Simulation summary

- a free-standing (111) film of 3 cation layers cut from polar orthorhombic (Pca21) HfO2, polar axis c, with 4 × (O replaced by 2 F) on each face per 45 Å² cell: r²SCAN on r²SCAN+rVV10 geometries (remark: not checked against measurements) relative energy of the parent bulk polymorph, referenced to bulk monoclinic P21/c 61.7 meV per cation
- ABC thermal ALD cycle for Ru on Ru(10$\bar{1}$1) (A = Ru(tmm)(CO)$_{3}$, B = O$_{3}$, C = H$_{2}$), doses: 10 Pa for 2 s then 100 Pa for 10 s then 100 Pa for 10 s, with 5 s purges, tmm: trimethylenemethane: a mean-field microkinetic model on r²SCAN+rVV10//rev-vdW-DF2 (worse than guessing on published processes) (remark: this model missed its lab check; the model has no sink for the precursor's carbon, so any that stays limits growth; saturation is unsure, as dense layers rebuild the surface) low-temperature edge of the ALD window for temperatures scanned from 50 to 400 °C 50 °C
- gaseous In(SiCl3)Cl2, name: dichloro(trichlorosilyl)indium: G0W0@ωB97X-D3(BJ)//ωB97X-D3(BJ) (remark: not checked against measurements) BE of occupied level 14 (levels counted from the highest, degeneracies grouped) 26.2 eV, BE of occupied level 15 (levels counted from the highest, degeneracies grouped) 27.0 eV
- reaction Hf(cyclo[CCHCHCHCH])(Cp)* → Hf(Cp)* + cyclo[CCHCHCHCH]* on Hf/N-terminated HfN(100): optB88-vdW//rev-vdW-DF2 (remark: this method puts whole depositions too far uphill) surface reaction energy ΔE, each adsorbate in its own cell 1.14 eV
- cation–anion codoped Pca2₁ ZrO$_{2}$ (Y on 3.12% of cation sites, Cl on 1.56% of anion sites), fully relaxed, single Zr$_{31}$YO$_{63}$Cl SQS: DFT-LDA (remark: not checked against measurements) calculated bandgap (counting any defect levels) 3.75 eV
- gaseous LaCl2(OEt)⁺, doublet, cation of: dichloro(ethoxo)lanthanum: ωB97X-D3(BJ) Hirshfeld partial charge on lanthanum 1.15 e, Hirshfeld charge on each Cl atom -0.23 e, Hirshfeld charge on the ethoxy ligand 0.32 e, Hirshfeld spin population ρ$_{spin}$(La) 0.01, Hirshfeld spin population on each Cl atom 0.01, Hirshfeld spin population on the ethoxy ligand 0.97
- amorphous In-Ga oxide (In:Ga = 3:1), O atom (bonded to 4 In; to 3 In without the defect; 2.54 Å from the defect) at interstitial H (charge -1; as H on metal; nearest metals In at 1.8 Å, In at 2.0 Å, Ga at 2.9 Å, In at 3.1 Å and In at 3.3 Å): r2SCAN meta-GGA (remark: such values missed their lab check; a learned potential made the glass; usually not the lowest form at this charge; the sign means little, as η is near 1) C_Q(¹⁷O) -1.07 MHz, electric field gradient asymmetry parameter 0.90
- Mg_Ti defect 3.1 Å beneath the Si/Ti-terminated (210) surface of TiSi, axes b < c < a: BEEF-vdW on rescaled rev-vdW-DF2 geometries (remark: the same calculation in rev-vdW-DF2 missed its lab check on pure metals) energy to replace one titanium atom with magnesium using the elemental solids as reservoirs 2.18 eV, E$_{segr}$ from a like site at 5.1 Å depth to this site (negative if exothermic) -0.17 eV
- α-quartz SiO$_{2}$(0001) at an F density of 9.7 per nm², etch step (*O)SiF3 + Cl(g) → *O• + SiClF3(g) (Cl• breaking the last Si-O back bond, from the Si side; once the site has reacted with 1 HF), in-plane supercell area: 1.44 nm2: transition-state theory on HSE06-D3(BJ)//r²SCAN+rVV10 (remark: this method missed its lab check on barriers; semilocal DFT tends to lower or remove radicals' barriers; without the halogen atom's spin-orbit coupling) log10 of the rate per vacant site in s⁻¹ for barrier crossing from the gas phase, 1 Torr and 25 °C -20.5, log10 of the rate per vacant site in s⁻¹ for barrier crossing from the gas phase, 1 Torr and 250 °C -9.9, log10 of the rate per vacant site in s⁻¹ for barrier crossing from the gas phase, 1 Torr and 600 °C -4.2
- 4H-SiC (P63mc), Ta on Si's site, 4H polytype, charge -1, spin 1, on the quasi-cubic site of Si, about C3v symmetry, nucleus: Si with 4 C at 1.86 to 1.91 Å, 3.31 Å from the atom with the most spin, mean of 3 alike: r²SCAN on HSE06 geometries (remark: the isotropic part lacks core polarization) ²⁹Si isotropic hyperfine coupling constant -23.1 MHz, ²⁹Si anisotropic HFCC A$_{aniso}$ (A∥ = A$_{iso}$ + 2A_aniso) -0.72 MHz
- OH-functionalized amorphous InGaZnO$_{4}$ (6.9 groups/nm²), reaction O-SiH(NMe2)2* + H2O → O-SiH(NMe2)(OH)* + HNMe2 (co-reactant's ligand exchange; following O-H* + SiH(NMe2)3 → O-SiH(NMe2)2* + HNMe2; the grafted Si is bonded to one O of the surface), computational cell spanning 1.16 nm^2: rev-vdW-DF2//r²SCAN+rVV10 (remark: r2SCAN+rVV10 missed its lab check on barriers; a higher saddle may lie on the way; one patch of a glass that a learned potential made) energy barrier relative to the adsorbed reactants 0.71 eV, E(TS) − E(separated reactants) -0.01 eV, reverse barrier height measured from the adsorbed product state 1.42 eV, overall barrier height including desorption, max(E$_{j}$ − E$_{i}$) over all states i and later states j 1.01 eV
- reaction MoCp2Cl2* → MoCpCl2* + (Cp)* on Mo(110) precovered with 3.4 C2H5 per nm², periodic surface cell of 1.75 square nanometres: RPBE//rev-vdW-DF2 (remark: the clean surface's value is doubtful; the clean surface was searched harder than the layer; only an estimate, as no saddle converged) difference in gas-referenced transition-state energy between the covered and clean surfaces (covered − clean) 1.40 eV
- clean NiSi(010) (Pnma setting, b the shortest axis), I atom (in HfI2; bonded to Hf, and to Ni of the surface; one of 2 alike) of reacted HfI4 (split into HfI2 (on Ni and Si), I (on Ni) and I (on Si)), surface coverage 0.89 nm⁻²: RPBE ΔSCF on r²SCAN+rVV10 geometries (remark: not checked against measurements; the thin slab distorts; the surface is metastable, as it has a lower form; other products may be lower) I 3d5/2 BE shift (after adding the work function of the surface without adsorbates, reference: I attached to Hf in HfI$_{4}$ vapor) -2.29 eV
- bare C54-TiSi2(001), surface Ti atom (bonded to 8 Si, and to Cl and Sn of the adsorbate; level with the adsorbate-free surface's top heavy atom; one of 2 alike) beside reacted SnCl4 (split into Cl2Sn (on Si and Ti) and 2 × Cl (on Ti)), coverage 0.64 per nm²: r²SCAN+rVV10 (remark: the thin slab distorts; the surface is metastable, as it has a lower form; other products may be lower) smallest bonded Ti–Si distance 2.60 Å, d$_{max}$(Ti–Si) 2.90 Å, interatomic distance of the Ti-Cl bond (substrate to adsorbate) 2.34 Å, interatomic distance of the Ti-Sn bond (substrate to adsorbate) 3.39 Å
- Si-Cl bond cleavage in Si(SiH$_{3}$)$_{3}$-Cl (cluster model of halogen-etched Si) by aqueous HF$_{2}$⁻, A-type (associative) path, +1 explicit H2O, 1 M etchant: LC-ωPBE-D3(BJ)/SMD//B3LYP-D4 (remark: this method missed its lab check; with so few waters the separated reactants lie too high, so the etchant seems too reactive) reactant-complex free energy at 25 °C, referenced to the free reactants 22.3 kJ/mol, Gibbs energy of activation Δ‡G for TS1 measured from the isolated reactants (formation of the Si-F bond, 25 °C) 26.0 kJ/mol, free energy ΔG of the reaction intermediate referenced to infinitely separated reactants (adduct, 25 °C) 2.0 kJ/mol, free energy of the product complex with respect to the isolated reactants at 25 °C -9.0 kJ/mol
- cubic Y2O3 (Ia-3), Si on Y's site, charge 0, spin 1/2, on the Y site with 6 O at a mean 2.28 Å, about C1 symmetry, nucleus: Y with 6 O at 2.22 to 2.75 Å, 3.9 Å from the atom with the most spin: DD-PBE0 on HSE06 geometries (remark: this charge is never the stable one) integrated spin magnetization in the atom's Voronoi volume 0.216 electrons